Simulation summary

Cl-doped 2H-WS2 (P63/mmc) with 2.08% of S sites substituted (7.7×10²⁰ cm⁻³), layered bulk, q = 0 dopants in a periodic supercell, cell fixed at the host r2SCAN+rVV10 lattice, dopant site 3m, spin-orbit coupling not included by LAK on r²SCAN+rVV10 geometries (remark: not checked against measurements; another form is close in energy, and other methods may prefer it; its carriers are neither clearly free nor bound) -> magnetic moment per dopant atom 0.77 μB, atom-resolved magnetic moment M(Cl) 0.03 μB, magnetization on the sites adjacent to Cl 0.57 μB